DFT results

compound & space group & system & functional & remark & result \\
\hline
Al1 Ge1 Pt1 & No. 216 & - & PBEsol & - & ΔE$_f$ -0.67 eV per atom \\
Ta2HfSnSe8 & C2/m & - & LDA & - & near-Fermi-level density of states (DOS, window half-width ≈ 0.4 eV) 0.345 states/eV per atom \\
Ca1 Cl1 N1 Sr1 & No. 160 & - & BLYP+D3(BJ) & - & ΔE$_f$ -2.22 eV per atom \\
Pb4 Sn1 Te5 & No. 166 & - & rev-vdW-DF2 & - & V/N 35.3 A^3/atom \\
antiperovskite Mn3InN & Pm-3m & - & r²SCAN & - & lowest zone-centre optic mode frequency (negative when imaginary) 156.8 cm-1 \\
Co5Ni & P4/mmm & - & r2SCAN+SOC & - & calculated E$_g$ 0.00 eV \\
Ge1 Na2 S3 Te1 Zn1 & No. 8 & - & SevenNet-0 (machine-learned potential) & without LO-TO splitting & maximum zone-center phonon frequency (no LO-TO splitting) 348 cm-1 \\
Ti1 W2 & No. 227 & - & AM05 & - & near-Fermi-level density of states (DOS, window half-width ≈ 0.2 eV) 0.431 states/eV per atom; total-energy difference E − E_P$\bar{3}$m1 118.1 meV atom⁻¹ \\
fergusonite LaNbO4 & C2/c & +2.4% biaxial strain in the (001) plane, other dimensions held & PBEsol & - & E(ε) − E(0) 11.18 meV atom⁻¹; direction-averaged in-plane stress σ$_{ip}$ (positive for tension) 5.027 GPa \\
Br2 Cd1 Cl1 Cs1 & No. 11 & - & WC & - & conduction-band effective mass 0.38 m_e \\
Ti3VC2Ge2 & P3m1 & - & PBEsol & - & lowest zone-centre optic mode frequency (negative when imaginary) 101.2 cm-1; phonon-limited in-plane resistivity ρ$_{ab}$ at 300 K 25.25 μΩ-cm; e-ph resistivity at 300 K (I ∥ c) 41.92 μΩ-cm; mean free path of electrons at 300 K 5.178 nm \\
Nb1 Pd2 & No. 71 & biaxial ε$_∥$ = -1%, (100) plane & HSE06 & - & lowest zone-centre optic mode frequency (negative when imaginary) 140.8 cm-1 \\